Simulation summary

Q: What does B2GP-PLYP-D3(BJ)//ωB97X-D3(BJ) give for the gas-phase dissociative electron attachment e⁻ + SiPh(OMe)2 → SiPh(OMe) + OCH3⁻ (remark: not checked against measurements)?
A: The reaction threshold energy from thermochemistry at 0 K is 1.76 eV.

Task: estimate the PBE0-D3(BJ)//ωB97X-D3(BJ) result for the gas-phase dissociative electron attachment e⁻ + RhH(CO)2 → RhH(CO)⁻ + CO (remark: not checked against measurements).
Answer: reaction threshold energy from thermochemistry at 0 K 0.51 eV

Q: What does ωB97M-V//ωB97X-D3(BJ) give for the gas-phase dissociative ionization e⁻ + SiF3(NEt2) → SiF2(NEt2)⁺ + F + 2 e⁻ (remark: not checked against measurements)?
A: The reaction threshold energy from thermochemistry at 0 K is 13.85 eV.

Task: estimate the r2SCAN-D4//ωB97X-D3(BJ) result for the gas-phase dissociative electron attachment e⁻ + Sn(NHMe)(NEtMe) → Sn(NEtMe) + NHMe⁻ (remark: not checked against measurements).
Answer: reaction threshold energy from thermochemistry at 0 K 2.46 eV

Q: What does CCSD(T)//ωB97X-D3(BJ) give for the gas-phase dissociative ionization e⁻ + OsOF → OsO⁺ + F + 2 e⁻ (remark: not checked against measurements; some of this molecule's thresholds have a large triples correction; a ground state's spin is unsure)?
A: The reaction threshold energy from thermochemistry at 0 K is 14.23 eV.

Q: What does r2SCAN-D4//ωB97X-D3(BJ) give for the gas-phase dissociative electron attachment e⁻ + GaMe3(OH2) → GaMe2(OH2)⁻ (as loosely held pieces) + CH3 (remark: not checked against measurements)?
A: The reaction threshold energy from thermochemistry at 0 K is 2.03 eV.

Q: What does CCSD(T)//ωB97X-D3(BJ) give for the gas-phase dissociative ionization e⁻ + GaMe2(SMe) → GaMe2⁺ + SMe + 2 e⁻ (remark: not checked against measurements)?
A: The reaction threshold energy from thermochemistry at 0 K is 9.61 eV.

Q: What does PBE0-D3(BJ)//ωB97X-D3(BJ) give for the gas-phase ion-pair formation e⁻ + BMe(NMe3) → B(NMe3)⁺ + CH3⁻ + e⁻ (remark: not checked against measurements)?
A: The reaction threshold energy from thermochemistry at 0 K is 8.88 eV.

Task: estimate the ωB97M-V//ωB97X-D3(BJ) result for the appearance of H⁺ from gaseous MoH(CO)4 under electron impact (co-products: Mo(CO)4 + 2 e⁻) (remark: not checked against measurements).
Answer: reaction threshold energy from thermochemistry at 0 K 15.25 eV

Q: What does PBE0-D3(BJ)//ωB97X-D3(BJ) give for the gas-phase dissociative ionization e⁻ + RhCp(CO)(PH3) → RhCp(CO) + PH3⁺ + 2 e⁻ (remark: not checked against measurements; a ground state's spin is unsure)?
A: The reaction threshold energy from thermochemistry at 0 K is 11.80 eV.

Task: estimate the CCSD(T)//ωB97X-D3(BJ) result for the gas-phase dissociative ionization e⁻ + SiMe(OH) → SiMe⁺ + OH + 2 e⁻ (remark: not checked against measurements).
Answer: reaction threshold energy from thermochemistry at 0 K 12.26 eV

Q: What does PBE0-D3(BJ)//ωB97X-D3(BJ) give for the gas-phase dissociative electron attachment e⁻ + Ti(SiH3)Cl3 → Ti(SiH3)Cl2⁻ + Cl (remark: not checked against measurements)?
A: The reaction threshold energy from thermochemistry at 0 K is 1.98 eV.